Task: estimate the LAK ΔSCF on r2SCAN geometries result for the metal atom (of those within 4 Å) whose 1s level changes most at an O vacancy (charge +2) in underdense amorphous InGaZnO4 of density 4.75 g/cm³ (remark: not checked against measurements; a learned potential made the glass; some sites include a lasting rearrangement of the glass).
Answer: site-to-site variation (1σ) in the Zn 2p core-level shift across the 14 sites where the atom in question is Zn 0.49 eV

Task: estimate the r2SCAN ΔSCF result for the nearest metal to an H on metal at an O vacancy holding one H (charge -1; with two electrons trapped on metals) in amorphous In-Ga-Zn-O (In:Ga:Zn = 2:1:2) (remark: not checked against measurements; a learned potential made the glass; some sites may ionize in a larger cell; most sites are probably less stable than at charge +1).
Answer: site-to-site variation (1σ) in the Zn 2p core-level shift across the 7 sites where the atom in question is Zn 0.18 eV

Task: estimate the r2SCAN ΔSCF result for the metal atom (of those within 4 Å) whose 1s level changes most at interstitial H (charge +1) in amorphous In-Ga-Zn-O (In:Ga:Zn = 1:3:6) (remark: not checked against measurements; a learned potential made the glass; some sites aren't minima in HSE06; some sites include a lasting rearrangement of the glass).
Answer: site-to-site variation (1σ) in the Zn 2p core-level shift across the 22 sites where the atom in question is Zn 0.39 eV

Task: estimate the LAK ΔSCF on r2SCAN geometries result for the metal atom (of those within 4 Å) whose 1s level changes most at interstitial H (charge +1) in a-In-Zn-O (cation ratio In:Zn = 1:5) (remark: not checked against measurements; a learned potential made the glass; some sites include a lasting rearrangement of the glass).
Answer: site-to-site variation (1σ) in the Zn 2p core-level shift across the 25 sites where the atom in question is Zn 0.31 eV

Task: estimate the HSE06 ΔSCF on r2SCAN geometries result for the nearest metal to an H on metal at an O vacancy holding one H (charge +1) in amorphous In-Ga-Zn oxide (In:Ga:Zn = 3:1:2) (remark: not checked against measurements; a learned potential made the glass; some sites include a lasting rearrangement of the glass).
Answer: site-to-site variation (1σ) in the Zn 2p core-level shift across the 9 sites where the atom in question is Zn 0.18 eV

Task: estimate the HSE06 ΔSCF on r2SCAN geometries result for the nearest metal to an H on metal at interstitial H (charge -1) in a-Ga-Zn-O (cation ratio Ga:Zn = 1:5) (remark: not checked against measurements; a learned potential made the glass; some sites include a lasting rearrangement of the glass; most sites probably have a lower form).
Answer: site-to-site variation (1σ) in the Zn 2p core-level shift across the 26 sites where the atom in question is Zn 0.26 eV